Formula; Space group; Case; Method; m_e* [m0]
Na2GeO3; Cmc21; -; WC; 0.42
rhombohedral Pb₄GeSeTe₄; R3m, no. 160; +0.8% (0001) biaxial strain; DFT (PBEsol); 0.50
trigonal Mg₆S₃SeTe₂; P3m1, no. 156; -; DFT (PBEsol); 0.23
rhombohedral ordered LiBr₀.₅I₀.₅; R3m, no. 160; -; DFT (PBEsol); 0.38
tetragonal Ag₄ScKO₄; I4̄m2, no. 119; -; DFT-LDA; 0.33
hexagonal potassium carbonate (K₂CO₃); P6₃/mmc, no. 194; -; DFT (PBE); 0.61
tetragonal Sn₂LaKO₆; P4/mmm, no. 123; -1% (110) biaxial strain; PBEsol+SOC; 0.22
monoclinic ordered InGa₀.₅Al₀.₅O₃; Cm, no. 8; -; optB88-vdW; 0.19